LAK on r2SCAN geometries predicts that a Ga atom (bonded to 4 O at 1.83 to 1.88 Å) (the lower in coupling of 2 such) in amorphous InGaZnO4 (cooled at 3 K/ps) (defect-free, quenched sample 8) (remark: such values missed their lab check; a learned potential made the glass) has a quadrupole coupling C_Q of ⁷¹Ga of -15.5 MHz.

HSE06 on r2SCAN geometries gives a Ga atom (bonded to 5 O at 1.84 to 1.97 Å) in Ga2O3 in the amorphous phase (pristine structure from quench run 1) (remark: such values missed their lab check; a learned potential made the glass) a quadrupole coupling C_Q of ⁷¹Ga of 19.4 MHz.